the δ-TiN(001) surface (19.1 Å slab) was studied in GGA-PBE, where its near-Fermi-level density of states (DOS, window half-width ≈ 0.2 eV) equals 0.418 states/eV per atom.
Within rev-vdW-DF2, C54 TiGe2 in Fddd is found to have a near-Fermi-level density of states (DOS, window half-width ≈ 0.2 eV) of 0.357 states/eV per atom.
the CoPtNi(110) surface in I4mm (5.6 Å slab) was studied in GGA-PBEsol, where its near-Fermi-level density of states (DOS, window half-width ≈ 0.2 eV) equals 1.440 states/eV per atom, its degree of spin polarisation around EF equals -61.14 % and its maximum site-projected spin moment equals 1.989 μ_B.
the α-WB(110) surface in I4₁/amd (5.6 Å slab) was studied in r²SCAN, where its near-Fermi-level density of states (DOS, window half-width ≈ 0.2 eV) equals 0.435 states/eV per atom.